Mg9In2O12 in P-3m1, no. 164
functional: HSE06
theoretical band gap: 4.46 eV

GeSiSe4 in I-4
functional: HSE06
theoretical band gap: 3.03 eV

BaMg6Al6Ti2O20 in R-3, no. 148
functional: r2SCAN+U
theoretical band gap: 4.23 eV

GdBiV5O14(PO4) in P1, no. 1
functional: HSE06
theoretical band gap: 4.10 eV

La4Mg6IrSn6 in Im-3m, no. 229
functional: r2SCAN
theoretical band gap: 0.00 eV

Hf2NbSb2 in P4/nmm
functional: r2SCAN
theoretical band gap: 0.00 eV

Ni(HNO3)(NO3)2 in Cc, no. 9
functional: r2SCAN+U+rVV10
theoretical band gap: 3.56 eV

Ag3(SO4)4 in P-1
functional: HSE06
theoretical band gap: 1.66 eV

BaAgZnAlTe4 in I-4, no. 82
functional: HSE06
theoretical band gap: 1.03 eV

Hg(NO3)2 in P4_2/nmc, no. 137
functional: HSE06
theoretical band gap: 3.96 eV

CaMgMo6Se8 in P-1, no. 2
functional: r2SCAN
theoretical band gap: 1.26 eV

Zn7PtTa16O48 in C2/m, no. 12
functional: r2SCANh
theoretical band gap: 2.43 eV

KNb3O8 in Cmcm, no. 63
functional: HSE06
theoretical band gap: 4.13 eV
experiment: optical gap 3.06 eV (solid-state synthesis, photocatalyst powder)

CoGe2O6 in P42/mnm
functional: HSE06
theoretical band gap: 1.93 eV

BiHgF8 in P-1, no. 2
functional: HSE06+D3
theoretical band gap: 3.00 eV

Hf2NF2 in P-3m1, no. 164
functional: r2SCAN+rVV10
theoretical band gap: 0.00 eV

Mg9Zn2As4Te5 in R-3m
functional: G0W0 with spin-orbit coupling
theoretical band gap: 1.30 eV

Ca5Y4Os3O18 in Pc, no. 7
functional: r2SCAN
theoretical band gap: 0.18 eV

Li7Ru6O18 in C2/m, no. 12
functional: HSE06
theoretical band gap: 1.80 eV

TiWO5 in C2/m, no. 12
functional: HSE06
theoretical band gap: 3.06 eV

Ba24In15SbP32 in P1
functional: HSEsol
theoretical band gap: 1.29 eV

LiAgCdGeS4 in I-4
functional: HSE06 with spin-orbit coupling
theoretical band gap: 2.72 eV

Mn2O3 in R-3, no. 148
functional: HSE06
theoretical band gap: 2.06 eV
experiment: Mn2O3 (ζ, perovskite, P-1): band gap 0.45 eV (direct)

YCu4Al8 in I4/mmm, no. 139
functional: r2SCAN
theoretical band gap: 0.00 eV

Cu3MoAsSe3 in Cmc2_1, no. 36
functional: HSE06
theoretical band gap: 1.26 eV

Li2SrBr4 in P4122
functional: HSE06
theoretical band gap: 5.82 eV

Mg11V10O21 in P-3m1, no. 164
functional: r2SCAN
theoretical band gap: 1.59 eV

Ba16O15(O2) in R-3m, no. 166, NSP calculation
functional: r2SCAN
theoretical band gap: 2.55 eV

LaTaO4 in I4_1/a, no. 88
functional: evGW0
theoretical band gap: 7.79 eV

Hf3Au4Sn4 in Pmn2_1, no. 31
functional: HSE06
theoretical band gap: 0.00 eV

TlLuO2 in R-3m, no. 166
functional: HSE06
theoretical band gap: 1.95 eV

Zr2Pd2N in P-3m1
functional: r2SCAN
theoretical band gap: 0.00 eV